First-principles data

## layered hexagonal (held flat) Al0.75Sc0.25N with Zr on 6.25% of the cation sites and compensating vacancies on 2.08% of the cation sites, clamped to the wurtzite phase's (0001) plane at +3% biaxial strain, one quasi-random Al32Sc12Zr3N48 cell
HSE06 on r²SCAN+rVV10 geometries results
remark: not checked against measurements
highest filled level relative to the wurtzite film's (aligned at the anions): 0.64 eV
lowest empty level relative to the wurtzite film's (aligned at the anions): -0.15 eV

## clean Mo(110), band of the antisymmetric Mo-N stretch of N bonded to two C and two Mo (mixed with the skeletal bend at N bonded to two C and two Mo; one mode per cell) at the reacting site before the step NMe2* → NMe* + CH3* (earlier: NMe2 is adsorbed alone), simulation cell of 1.1 nm²
PBEsol results
remark: such values missed their lab check in r2SCAN+rVV10
harmonic wavenumber: 386 cm-1

## hydroxyl-covered monoclinic HfO2(001) with a bridging OH density of 7.6 × 10¹⁴ cm⁻², S atom (bonded to H and C, and to Hf of the surface; accepting an H bond from O) of intact adsorbed EtSH, surface concentration Γ = 0.95 nm⁻²
HSE06 ΔSCF on r²SCAN+rVV10 geometries results
remark: not checked against measurements
core-level S 2p3/2 binding-energy shift (relative to S bonded to H and C in gaseous EtSH): -0.13 eV

## surface reaction SiCl2N(CH3)2_ads → SiClN(CH3)2_ads + Cl_ads on Ti5Si3(0001), Si/Ti termination
rev-vdW-DF2 results
remark: not checked against measurements; the program warned about an electronic state
reaction energy (each species adsorbed separately): -1.32 eV

## SiH2(NEt2)2 adsorbed on W(110), with half a layer of O in threefold hollows (2×1), coverage 0.59 per nm², reacted: split into SiC8H21N2 (on W) and H (on W), 1 Si-H bond opened
rev-vdW-DF2 results
remark: not checked against measurements; other products may be lower
reactive adsorption energy from the gas (negative if exothermic): -1.93 eV

## Si(100)-(2×1), with one NH2 and one H on each dimer, and every NH2 on the same side of the row, C atom (in CH2O2; bonded to H and 2 O, and to Si of the surface) of reacted HCOOH (inserted into a surface Si-Si bond), coverage 0.85 per nm²
r²SCAN+rVV10 results
remark: other products may be lower
bond length C-H: 1.10 Å
shortest bond length C-O: 1.39 Å
longest bond length C-O: 1.43 Å
bond length C-Si (to the surface): 1.95 Å
height above the adsorbate-free surface's top heavy atom: -0.2 Å

## single Sc atom on suspended single-layer 1T-TiS2 with one V_S in the top face, adatom arriving from the upper side, at its relaxed position
r²SCAN+rVV10 results
Bader charge of Sc: 1.74 e
Hirshfeld moment of Sc: 0.10 μB
net spin moment: 4.88 μB
shortest Sc-S distance: 2.30 Å
shortest Sc-Ti distance: 3.15 Å

## amorphous Ga2O3, Ga atom (bonded to 4 O; 3.87 Å from the defect) at interstitial H (charge -1; as H on metal; nearest metals Ga at 1.6 Å, Ga at 1.9 Å, Ga at 2.9 Å, Ga at 3.0 Å and Ga at 3.4 Å)
r2SCAN results
remark: not checked against measurements; a learned potential made the glass; usually not the lowest form at this charge; includes a lasting rearrangement of the glass; without the cell's charged background, about 0.2 eV higher per unit of positive charge; with the core hole its sign may differ
initial-state Ga 1s binding-energy shift (relative to its element's mean in the defect-free film): -0.03 eV
initial-state Ga 1s binding-energy shift (relative to the same atom without the defect): -0.02 eV